Calculated properties

We ran r2SCAN+rVV10 on a polar o-phase (Pca21) ZrO₂ (111) film with 6 layers of metal ions and vacuum on both sides (polar axis c, with 1 × (OH⁻ added on the positive face and H⁺ added on the negative face), doped with 1 Al for Zr and 1 interstitial H per 46 Å² cell, dopants in the outermost cation layer at the polarization's negative face) (remark: not checked against measurements; includes a lasting rearrangement of the host) and found that its average effective coordination number (ECN) of aluminum atoms is 4.9, its average Al bond length is 1.839 angstrom, its average q_Bader(Al) is 2.50 e, its minimum Al–H distance is 2.53 angstrom and its average change in the vectors between bonded atoms far from any dopant is 0.01 angstrom.